HSE06 ΔSCF run on HfO2/SiO2/Si(001), added Si atom (bonded to 4 O at 1.61 to 1.66 Å; 1.9 Å into the amorphous HfO2 from the SiO2/HfO2 interface nearest the channel's lower face) at Si on Hf's site (charge 0; 1.9 Å into the amorphous HfO2 from the SiO2/HfO2 interface nearest the channel's lower face) in a stack (remark: atoms' shifts narrowly missed their lab check; one small model of the interface; includes a wider rearrangement of the stack; the frozen core made Si's shifts 12% too large in test molecules; includes this model's interface dipole) finished: silicon 2p core-electron binding energy relative to its average inside the Si with the defect absent = 3.55 eV
HSE06 ΔSCF run on Si0.75Ge0.25(110) strained to Si, with nitrided SiO2 on top, Si atom (bonded to 2 Si at 2.34 to 2.38 Å and 1 Ge at 2.40 Å; 0.0 Å from the defect's centre; 0.3 Å into the Si0.75Ge0.25 from the interface) at a Si dangling bond (backed by two Si and one Ge) (charge -1; 0.3 Å into the Si0.75Ge0.25 from the interface) in a stack (remark: atoms' shifts narrowly missed their lab check; one small model of the interface; the frozen core made Si's shifts 12% too large in test molecules) finished: Si 2p CLS vs. the mean BE in the defect-free Si0.75Ge0.25 interior = -1.50 eV
r2SCAN ΔSCF on HSE06 geometries run on Si4O5N2-on-silicon system with (001) substrate orientation, Si atom (bonded to 1 F at 1.62 Å and 3 Si at 2.34 to 2.46 Å; bonded to the added F; 1.2 Å into the Si from the interface) at an O vacancy with added 2 F (charge 0; 1.5 Å into the amorphous Si4O5N2 from the interface) in a stack (remark: atoms' shifts narrowly missed their lab check; one small model of the interface; the frozen core made Si's shifts 12% too large in test molecules) finished: silicon 2p core-electron binding energy relative to its average inside the Si with the defect absent = 1.21 eV
HSE06 ΔSCF run on HfO2/SiO2 on s-Si0.5Ge0.5(001) (pseudomorphic to Si), Si atom (bonded to 1 F at 1.61 Å, 2 Si at 2.37 to 2.44 Å and 1 Ge at 2.41 Å; bonded to the added F; 0.5 Å into the Si0.5Ge0.5 from the Si0.5Ge0.5/SiO2 interface at the channel's upper face) at a Si dangling bond (backed by two Si and one Ge) with added F (charge 0; 0.2 Å into the amorphous SiO2 from the Si0.5Ge0.5/SiO2 interface at the channel's upper face) in a stack (remark: atoms' shifts narrowly missed their lab check; one small model of the interface; the alloy is an ordered stand-in; the frozen core made Si's shifts 12% too large in test molecules) finished: Si 2p chemical shift relative to the same atom in the absence of the defect = 1.01 eV
PBEsol ΔSCF on HSE06 geometries run on SiO2 on (1-100) 4H-SiC, Si atom (bonded to 3 C at 1.85 to 1.92 Å; 1.9 Å from the defect's centre; 5.6 Å into the 4H-SiC from the interface) at a C vacancy (charge 0; 5.6 Å into the 4H-SiC from the interface) in a stack (remark: atoms' shifts narrowly missed their lab check; one small model of the interface; the frozen core made Si's shifts 12% too large in test molecules) finished: Si 2p chemical shift relative to the same atom in the absence of the defect = -0.51 eV, contribution of initial-state effects to the silicon 2p XPS shift compared with the same atom without the defect = 0.05 eV, final-state component of the Si 2p CLS vs. the same atom in the defect-free cell = -0.56 eV
r2SCAN ΔSCF on HSE06 geometries run on SiO2/Si(001) interface at a compressive biaxial strain of 1.5%, Si atom (bonded to 3 Si at 2.34 to 2.40 Å; 3.5 Å from the defect's centre; 7.6 Å into the Si from the interface) at a Si vacancy (charge -2; 7.7 Å into the Si from the interface) in a stack (remark: atoms' shifts narrowly missed their lab check; one small model of the interface; the frozen core made Si's shifts 12% too large in test molecules) finished: Si 2p chemical shift relative to the same atom in the absence of the defect = -1.05 eV
HSE06 ΔSCF run on Si0.5Ge0.5 grown pseudomorphically on Si(001), Si atom (bonded to 3 Si at 2.36 to 2.60 Å and 1 Ge at 2.41 Å; 2.1 Å from the defect's centre; 0.5 Å into the Si from the interface) at a Ge vacancy (charge -2; 0.7 Å into the Si0.5Ge0.5 from the interface) in a stack (remark: atoms' shifts narrowly missed their lab check; one small model of the interface; the frozen core made Si's shifts 12% too large in test molecules; includes this model's interface dipole) finished: Si 2p CLS vs. the mean BE in the defect-free Si0.5Ge0.5 interior = -0.73 eV
HSE06 ΔSCF run on Si3N4 on Si(001), Si atom (bonded to 1 H at 1.50 Å and 3 N at 1.67 to 1.74 Å; bonded to the added H; 1.8 Å into the amorphous Si3N4 from the interface) at an N vacancy with added H (charge 0; 0.3 Å into the amorphous Si3N4 from the interface) in a stack (remark: atoms' shifts narrowly missed their lab check; one small model of the interface; atoms move off their sites; the frozen core made Si's shifts 12% too large in test molecules; includes this model's interface dipole) finished: silicon 2p core-electron binding energy relative to its average inside the Si with the defect absent = 2.06 eV
PBEsol ΔSCF on HSE06 geometries run on Si2N2O on Si(001), Si atom (bonded to 1 O at 1.60 Å, 2 N at 1.72 to 1.76 Å and 1 Si at 2.59 Å; 1.4 Å from the defect's centre; 1.6 Å into the amorphous Si2N2O from the interface) at an O vacancy (charge 0; 2.8 Å into the amorphous Si2N2O from the interface) in a stack (remark: atoms' shifts narrowly missed their lab check; one small model of the interface; the frozen core made Si's shifts 12% too large in test molecules; includes this model's interface dipole) finished: silicon 2p core-electron binding energy relative to its average inside the Si with the defect absent = 2.18 eV, initial-state (IS) core-level shift ΔE_IS of Si 2p, with the mean binding energy inside the defect-free silicon taken as zero = 1.17 eV, total minus initial-state Si 2p binding energy shift, both relative to the interior average of the defect-free Si = 1.01 eV
HSE06 ΔSCF on r2SCAN geometries run on 4H-SiC in P63mc, interstitial Rh, 4H polytype, charge -1, atom: Si with 4 C at 1.86 to 2.00 Å and 1 Rh at 2.29 Å, 2.3 Å from the defect (remark: such values missed their lab check; the frozen core may make Si's shifts 10 to 20% too large) finished: Si 2p core-level shift relative to the same site in the perfect crystal = -0.46 eV, Si 2p BE shift referenced to the mean over Si sites in the pristine host = -0.44 eV
PBEsol ΔSCF on HSE06 geometries run on β-phase Ga2O3(-201) with an amorphous SiO2 overlayer, Si atom (bonded to 4 O at 1.57 to 1.79 Å; 3.3 Å from the defect's centre; 3.6 Å into the amorphous SiO2 from the interface) at an O vacancy (charge +2; 1.3 Å into the amorphous SiO2 from the interface) in a stack (remark: atoms' shifts narrowly missed their lab check; one small model of the interface; includes a wider rearrangement of the stack; atoms move off their sites; the frozen core made Si's shifts 12% too large in test molecules) finished: Si 2p chemical shift relative to the same atom in the absence of the defect = 0.96 eV, contribution of initial-state effects to the silicon 2p XPS shift compared with the same atom without the defect = 0.83 eV, final-state component of the Si 2p CLS vs. the same atom in the defect-free cell = 0.13 eV
HSE06 ΔSCF run on orthorhombic Hf0.5Zr0.5O2(100) on amorphous SiO2, Si atom (bonded to 4 O at 1.60 to 1.63 Å; 2.9 Å from the defect's centre; 4.3 Å into the amorphous SiO2 from the interface) at an O vacancy (charge +2; 1.9 Å into the amorphous SiO2 from the interface) in a stack (remark: atoms' shifts narrowly missed their lab check; one small model of the interface; the alloy is an ordered stand-in; includes a wider rearrangement of the stack; atoms move off their sites; the defect has rebonded away from its first site; the frozen core made Si's shifts 12% too large in test molecules) finished: Si 2p chemical shift relative to the same atom in the absence of the defect = 0.54 eV
PBEsol ΔSCF on r2SCAN geometries run on metal-insulator-metal structure with Pt(111) electrodes and an amorphous SiO2 dielectric, Si atom (bonded to 2 O at 1.62 to 1.63 Å and 2 Pt at 2.29 to 2.33 Å; 2.1 Å into the amorphous SiO2 from the electrode's outer plane) in a stack (remark: atoms' shifts narrowly missed their lab check; one small model of the interface; the stack has a lower, rebuilt form; the shift's zero is unsure by a few tenths of an eV; the frozen core made Si's shifts 12% too large in test molecules) finished: Si 2p BE shift (reference: mean peak position in amorphous SiO2, 3–5.5 Å from the metal) = -1.48 eV, initial-state contribution to the Si 2p core-level shift relative to the mean line in the amorphous SiO2 at 3 to 5.5 Å from the metal = -0.02 eV, total minus initial-state Si 2p core-level shift (both relative to the mean line in amorphous SiO2 at 3 to 5.5 Å from the metal) = -1.46 eV
HSE06 ΔSCF run on SiO2 on the polar faces of GaN, Si atom (bonded to 3 O at 1.62 to 1.65 Å and 1 Si at 2.36 Å; 1.2 Å from the defect's centre; 5.0 Å into the amorphous SiO2 from the interface at the N face (000-1) of GaN) at an O vacancy (charge 0; 4.1 Å into the amorphous SiO2 from the interface at the N face (000-1) of GaN) in a stack (remark: atoms' shifts narrowly missed their lab check; one small model of the interface; the frozen core made Si's shifts 12% too large in test molecules) finished: Si 2p chemical shift relative to the same atom in the absence of the defect = -0.74 eV
PBEsol ΔSCF on HSE06 geometries run on Si pseudomorphically strained on Si0.75Ge0.25(001), Si atom (bonded to 1 H at 1.67 Å, 3 Si at 2.34 Å and 1 Ge at 2.59 Å; bonded to the added H; 7.8 Å into the Si0.75Ge0.25 from the other interface) at interstitial H (charge -1; 7.7 Å into the Si0.75Ge0.25 from the interface) in a stack (remark: atoms' shifts narrowly missed their lab check; one small model of the interface; the frozen core made Si's shifts 12% too large in test molecules) finished: Si 2p CLS vs. the mean BE in the defect-free Si0.75Ge0.25 interior = -0.38 eV, initial-state contribution to the Si 2p core-level shift relative to the mean line position inside defect-free Si0.75Ge0.25 = -0.42 eV, Si 2p core-level shift due to final-state screening, measured from the interior average of the Si0.75Ge0.25 with the defect absent = 0.04 eV
r2SCAN ΔSCF on HSE06 geometries run on SiO2 on InGaZnO4 (both amorphous), Si atom (bonded to 3 O at 1.61 to 1.65 Å and 1 S at 2.13 Å; bonded to the added S; 0.2 Å into the amorphous SiO2 from the interface) at an O vacancy with added S (charge 0; 0.7 Å into the amorphous InGaZnO4 from the interface) in a stack (remark: atoms' shifts narrowly missed their lab check; one small model of the interface; the frozen core made Si's shifts 12% too large in test molecules) finished: Si 2p chemical shift relative to the same atom in the absence of the defect = -0.16 eV
r2SCAN ΔSCF on HSE06 geometries run on HfO2/SiO2 on s-Si0.75Ge0.25(001) (pseudomorphic to Si), Si atom (bonded to 1 H at 1.48 Å, 2 Si at 2.34 to 2.36 Å and 1 Ge at 2.39 Å; bonded to the added H; 1.5 Å into the Si0.75Ge0.25 from the Si0.75Ge0.25/SiO2 interface at the channel's upper face) at a Si vacancy with added 3 H (charge 0; spin moment 1 μB; 2.9 Å into the Si0.75Ge0.25 from the Si0.75Ge0.25/SiO2 interface at the channel's upper face) in a stack (remark: atoms' shifts narrowly missed their lab check; one small model of the interface; the alloy is an ordered stand-in; the mean of any spin-split line; the frozen core made Si's shifts 12% too large in test molecules) finished: Si 2p CLS vs. the mean BE in the defect-free Si0.75Ge0.25 interior = -0.13 eV
PBEsol ΔSCF on r2SCAN geometries run on zinc blende GaP in F-43m, O substituting for P neighboring Si substituting for Ga, charge 0, atom: Si with 1 O at 1.62 Å and 3 P at 2.26 to 2.37 Å, part of the defect (remark: such values missed their lab check; one k-point can split like atoms by about 0.3 eV; the frozen core may make Si's shifts 10 to 20% too large) finished: ΔE_B(Si 2p) relative to Si_Ga (q = +1) = -0.16 eV
r2SCAN ΔSCF run on amorphous layers of HfO2 and SiO2 between TiN(001) contacts with 1.7 × 10¹⁴ cm⁻² of additional oxygen, Si atom (bonded to 3 O at 1.66 to 1.69 Å and 1 Ti at 2.87 Å; 1.1 Å from the defect's centre; 3.0 Å into the amorphous SiO2 from the electrode's outer plane) at an O vacancy (2.0 Å into the amorphous SiO2 from the electrode's outer plane) in a stack (remark: atoms' shifts narrowly missed their lab check; one small model of the interface; the stack has a lower, rebuilt form; the frozen core made Si's shifts 12% too large in test molecules) finished: Si 2p chemical shift relative to the same atom in the absence of the defect = -1.73 eV
PBEsol ΔSCF on HSE06 geometries run on HfO2-on-silicon system with (001) substrate orientation, Si atom (bonded to 1 O at 1.70 Å and 2 Si at 2.41 to 2.43 Å; 3.9 Å from the defect's centre; 0.3 Å into the Si from the interface) at an O vacancy with added H (charge +1; 1.7 Å into the amorphous HfO2 from the interface) in a stack (remark: atoms' shifts narrowly missed their lab check; one small model of the interface; atoms move off their sites; the passivant doesn't stay bonded at the defect; the frozen core made Si's shifts 12% too large in test molecules) finished: silicon 2p core-electron binding energy relative to its average inside the Si with the defect absent = 1.11 eV, initial-state (IS) core-level shift ΔE_IS of Si 2p, with the mean binding energy inside the defect-free silicon taken as zero = 1.02 eV, total minus initial-state Si 2p binding energy shift, both relative to the interior average of the defect-free Si = 0.09 eV
HSE06 ΔSCF run on Si3N4 on polar-face GaN, Si atom (bonded to 3 N at 1.76 to 1.85 Å and 1 Si at 2.58 Å; 1.7 Å from the defect's centre; 4.5 Å into the amorphous Si3N4 from the interface at the Ga face (0001) of GaN) at an N vacancy (charge -1; 3.4 Å into the amorphous Si3N4 from the interface at the Ga face (0001) of GaN) in a stack (remark: atoms' shifts narrowly missed their lab check; one small model of the interface; the frozen core made Si's shifts 12% too large in test molecules) finished: Si 2p chemical shift relative to the same atom in the absence of the defect = -1.92 eV
PBEsol ΔSCF on r2SCAN geometries run on Si2N2O in Cmc2_1, C substituting for N neighboring a N antisite on the O site, charge +2, atom: Si with 3 N at 1.65 to 1.76 Å and 1 C at 1.80 Å, 1.8 Å from the defect (remark: such values missed their lab check; the frozen core may make Si's shifts 10 to 20% too large; less sure, as charge may have moved towards the hole) finished: Si 2p core-electron binding energy shift (ΔCEBE) relative to the pristine lattice = 0.98 eV
HSE06 ΔSCF run on ZrO2 on SiO2 (both amorphous), Si atom (bonded to 3 O at 1.63 to 1.68 Å and 1 Si at 2.58 Å; 1.4 Å from the defect's centre; 2.0 Å into the amorphous SiO2 from the interface) at an O vacancy (charge 0; 3.1 Å into the amorphous SiO2 from the interface) in a stack (remark: atoms' shifts narrowly missed their lab check; one small model of the interface; the frozen core made Si's shifts 12% too large in test molecules) finished: Si 2p chemical shift relative to the same atom in the absence of the defect = -0.74 eV